First-principles data

| crystal | space group | case | method | remark | result |
|---|---|---|---|---|---|
| monoclinic gallium oxide | - | B_i center, most stable configuration on the diffusion path | DFT (PBEsol) | a rival form or path lies close; not checked against measurements | relaxation volume (charge state +3, electron reservoir at the VBM) 8.2 Å³; relaxation volume ΔV_rel of the +3 charge state, Fermi energy at the conduction band edge 30.1 Å³ |
| zinc-blende ZnSe | - | H_i center, most stable configuration of each charge state | hybrid DFT (HSE06) | not checked against measurements | relaxation volume (charge state +1, electron reservoir at the VBM) 15.9 Å³; relaxation volume ΔV_rel of the +1 charge state, Fermi energy at the conduction band edge 27.5 Å³; dE_f/dε_∥ ((001) biaxial strain, tension positive, charge state +1, E_F = E_VBM) -53 meV/%; rate of change of the formation energy with uniaxial-stress tensile strain along [110], q = +1, Fermi energy at the valence band edge, lowest value over orientations -35 meV/%; max ∂E_form/∂ε for [110] uniaxial stress, tension positive, maximum taken over orientations, charge state q = +1, ε_F = VBM -18 meV/% |
| 4H-silicon carbide | - | Zn_Si center, most stable configuration of each charge state | DFT (r2SCAN) | the spin is unsure; not checked against measurements | relaxation volume in charge state 0 4.7 Å³; formation energy sensitivity to equibiaxial tensile strain in the (001) plane for the defect with charge 0, ∂E_form/∂ε -54 meV/%; ∂E_form/∂ε for [100] uniaxial loading with free lateral relaxation, tensile strain positive, charge 0 -21 meV/% |
| zincite (zinc oxide) | - | V_Zn center, most stable configuration of each charge state | DD-r²SCAN | not checked against measurements | relaxation volume (charge state -2, electron reservoir at the VBM) 1.3 Å³; relaxation volume ΔV_rel of the -2 charge state, Fermi energy at the conduction band edge -3.6 Å³; dE_f/dε_∥ ((001) biaxial strain, tension positive, charge state -2, E_F = E_VBM) -23 meV/%; strain sensitivity of the charged-state formation energy at the VBM, q = -2, uniaxial tensile stress along [100], signed per unit tensile strain -6 meV/% |
| cubic diamond (carbon) | - | B_C–As_C pair, most stable configuration of each charge state | DD-r²SCAN | - | relaxation volume in charge state 0 12.3 Å³; formation energy sensitivity to equibiaxial tensile strain in the (001) plane for the defect with charge 0, ∂E_form/∂ε -645 meV/%; strain sensitivity of the defect formation energy under [110] uniaxial tensile stress, signed minimum over orientations (q = 0) -320 meV/%; strain derivative of the defect formation energy for uniaxial stress along [110] (tensile strain positive), charge state 0, maximum over defect orientations -318 meV/% |
| diamond-cubic germanium | - | P_Ge–As_Ge pair, most stable configuration of each charge state | DD-r²SCAN | the pair may not be bound | relaxation volume (charge state +2, electron reservoir at the VBM) 1.3 Å³; relaxation volume ΔV_rel of the +2 charge state, Fermi energy at the conduction band edge 16.8 Å³; dE_f/dε_∥ ((001) biaxial strain, tension positive, charge state +2, E_F = E_VBM) -8 meV/%; strain sensitivity of the charged-state formation energy at the VBM, q = +2, uniaxial tensile stress along [110], signed per unit tensile strain -4 meV/% |
| monoclinic HfO2 | P21/c | Cd on Hf's site, in its lowest form at each charge | hybrid DFT (HSE06) | not checked against measurements | relaxation volume (charge state -2, electron reservoir at the VBM) 8.3 Å³; relaxation volume ΔV_rel of the -2 charge state, Fermi energy at the conduction band edge 8.2 Å³; dE_f/dε_∥ ((001) biaxial strain, tension positive, charge state -2, E_F = E_VBM) -203 meV/%; strain sensitivity of the charged-state formation energy at the VBM, q = -2, uniaxial tensile stress along [100], signed per unit tensile strain -119 meV/% |
| cubic RuAl (ruthenium aluminide) | Pm-3m, No. 221 | off-center substitutional O at the Ru site | DFT (r2SCAN) | - | relaxation volume in a 216-site supercell 2.3 Å³; shortest defect–Al distance 1.83 Å; displacement of the O defect atom from its site center 1.23 Å; Bader charge of the O defect atom -1.49 e |